Calculated properties

formula  space group  method  calculated largest gap near EF [eV]  calculated gap between the highest occupied and lowest unoccupied levels [eV]
B2CsO6Ta  Pmn2_1, #31  LDA  3.413  3.413